Simulation summary

Compound	Symmetry	Case	Method	Remark	Bulk modulus B [GPa]	lab value
V2Pt3	Cmcm	on the lattice of V2Ni3	r²SCAN	-	661	-
niobium titanium nitride (NbTi$_{4}$N$_{5}$)	I4/mmm	-	GGA-PBEsol	-	307	-
In4GaP4Sb	R3m	-	PET-MAD-S 1.6 (machine-learned potential)	-	61	-
cadmium hafnium nitride (CdHfN$_{2}$)	P3m1	-	HSE	-	182	-
potassium silver bismuth chloride (KAg$_{2}$BiCl$_{6}$)	R-3	-	PET-MAD-S 1.6 (machine-learned potential)	-	14	-
thallium tungsten oxide (Tl$_{4}$WO$_{5}$)	I4	-	SevenNet-l3i5 (machine-learned potential)	doubtful	28	-
Y$_{3}$PdAg$_{2}$ intermetallic	P4/mmm	-	MACE-MPA-0 (machine-learned potential)	-	68	-
lithium cobalt carbide (Li$_{3}$CoC$_{4}$)	Immm	-	r²SCAN	-	72	-
ordered NbW$_{0.2}$Mo$_{0.8}$	P4/mmm	-	HSE	-	240	-
HfSi$_{3}$S$_{8}$	C2/m	-	SevenNet-l3i5 (machine-learned potential)	-	62	-
ordered Mg$_{0.25}$Cd$_{0.25}$Zn$_{0.5}$O	Pm	-	MACE-MPA-0 (machine-learned potential)	-	107	-
CoNiAl intermetallic	I4mm	-	GGA-PBEsol	-	186	-
K5CuO2Te	P4/mmm	-	r²SCAN	-	25	-
SiO$_{2}$	C2/m	-	r²SCAN	-	256	SiO2 (amorphous, fused silica): bulk modulus 36.9 GPa (Corning 7940)
Cd4Sn2S3Te3	P3m1	-	PET-OMAD-S (machine-learned potential)	-	59	-
1T-HfS$_{2}$	-	-	BEEF-vdW	-	29	bulk modulus 31.9 GPa
VAl$_{4}$ intermetallic	Im-3m	-	GGA-PBEsol	-	79	-
Au$_{6}$BBi$_{2}$	Fm-3m	cell parameters taken from Pd$_{6}$BBi$_{2}$	r²SCAN	-	239	-
barium indium tin oxide (BaIn$_{2}$SnO$_{6}$)	R-3	cell parameters taken from SrIn$_{2}$SnO$_{6}$	SevenNet-0 (machine-learned potential)	-	120	-
Sc2TeS	P4/mmm	on the lattice of Sc2TeSe	PET-OMAD-S (machine-learned potential)	-	69	-
Ti5Co4Pt	P4/mmm	-	SevenNet-0 (machine-learned potential)	-	164	-
Ni$_{4}$Pd$_{3}$In$_{3}$ intermetallic	P2/m	cell parameters taken from Ni$_{4}$Cu$_{3}$In$_{3}$	r²SCAN	-	179	-
PbHg2ZnSe4	Pm	-	SevenNet-l3i5 (machine-learned potential)	-	38	-
ordered In$_{0.4}$Sc$_{0.2}$Al$_{0.4}$N	I-4m2	-	PET-OMAD-S (machine-learned potential)	-	158	-
zinc molybdenum oxide (ZnMoO$_{4}$)	Cmcm	-	PET-OMat-S (machine-learned potential)	-	58	-
Ru$_{2}$CoAl intermetallic	P4/mmm	-	r²SCAN	-	230	-
Zn₆SSeTe₄	Cm	-	GGA-PBEsol	-	35	-
Ag$_{5}$Cu intermetallic	P4/mmm	-	MACE-MPA-0 (machine-learned potential)	-	87	-
ordered Nb$_{0.75}$Ta$_{0.25}$Ru	P4/mmm	-	HSE	-	255	-
lead tin titanium oxide (Pb$_{2}$SnTiO$_{6}$)	Fm-3m	-	MACE-MPA-0+D3(BJ) (machine-learned potential)	-	169	-
ScAu$_{6}$Zn intermetallic	P4/mmm	-	HSE	-	130	-
TiNb$_{2}$Sn intermetallic	P4$_{2}$/mmc	-	PET-OMat-S (machine-learned potential)	doubtful: the cell is unstable against strain in DFT	136	-